Task: estimate the ωB97M-V//r2SCAN+rVV10 result for SiMe4 adsorbed on fluorinated monoclinic HfO2(001), with 7.6 bridging F per nm² (intact molecule, surface coverage 0.95 nm^-2) (remark: not checked against measurements; one of several forms of this termination; the surface is metastable, as it has a lower form).
Answer: adsorption energy (negative if bound) -0.66 eV

Task: estimate the ωB97M-V//r2SCAN+rVV10 result for SF$_6$ on OH/H-terminated Si(100)-(2×1), one of each per dimer, with the OH groups all on one side of the dimer row (intact molecule, surface coverage 0.85 nm^-2) (remark: not checked against measurements; at best metastable, as a reacted form is lower in r2SCAN+rVV10).
Answer: adsorption energy (negative if bound) -0.26 eV

Task: estimate the HSE06-D3//r2SCAN+rVV10 result for ZrCl$_4$ on trimethylsilylated α-cristobalite SiO$_2$(101) (2.4 OSiMe3 and 2.4 OH per nm²) (intact molecule, surface coverage 0.61 nm^-2) (remark: not checked against measurements; distant slab atoms move, so it may depend on the cell's size; one of several forms of this termination).
Answer: adsorption energy (negative if bound) -1.11 eV

Task: estimate the r2SCAN+rVV10//rev-vdW-DF2 result for Ru(dmbd)(CO)3 adsorbed on Ru(0001) precovered with 10.1 H per nm² (1.59 nm² cell, dmbd: 2,3-dimethylbutadiene) (remark: the same calculation in rev-vdW-DF2 missed its lab check on clean surfaces; the search may have missed a lower arrangement of the layer).
Answer: adsorption energy (negative if bound) -3.64 eV

Q: What does rev-vdW-DF2 give for Cu(hfac)2 adsorbed on Al-terminated θ-CuAl2(001) (hfac: hexafluoroacetylacetonate) (remark: this method missed its lab check)?
A: The adsorption energy (negative if bound) is -6.16 eV and the formation energy (against Cu(s), H2O(g), CH4(g), HF(g) and H2(g)) is 14.39 eV.

Q: What does r2SCAN+rVV10 give for HBr-adsorbed hydroxylated α-Al$_2$O$_3$ (0001) surface, 15.3 bridging OH groups/nm² (intact molecule, surface coverage 0.73 nm^-2) (remark: not checked against measurements; at best metastable, as a reacted form is lower in r2SCAN+rVV10)?
A: The adsorption energy (negative if bound) is -0.39 eV.

Task: estimate the optB88-vdW//rev-vdW-DF2 result for Si$_2$H$_6$ on Br-precovered Mo(110) (5.3 Br/nm²) (surface cell area 1.12 nm²) (remark: the same calculation in rev-vdW-DF2 missed its lab check on clean surfaces; an adsorbed state may be short-lived; only a state on top of the layer, and a chemisorbed one may have been missed; it may split as it lands).
Answer: adsorption energy (negative if bound) -0.40 eV

Q: What does RPA+rSE@PBEsol//r2SCAN+rVV10 give for HF on beta-Si$_3$N$_4$ (0001) having 6.0 NH$_2$/nm² plus 6.0 NH/nm² (intact molecule, surface coverage 0.67 nm^-2) (remark: not checked against measurements)?
A: The adsorption energy (negative if bound) is -0.70 eV.

Q: What does rev-vdW-DF2 give for SiH$_2$I$_2$ on Si-terminated CoSi$_2$(111) (remark: this method missed its lab check)?
A: The adsorption energy (negative if bound) is -0.53 eV and the formation energy (against HI(g), SiH4(g) and H2(g)) is -1.87 eV.

Task: estimate the vdW-DF2 result for bis(hexafluoroacetylacetonato)palladium adsorbed on bare Cu(111) (intact molecule, surface coverage 0.67 nm^-2) (remark: the same calculation in r2SCAN+rVV10 missed its lab check).
Answer: adsorption energy (negative if bound) -0.87 eV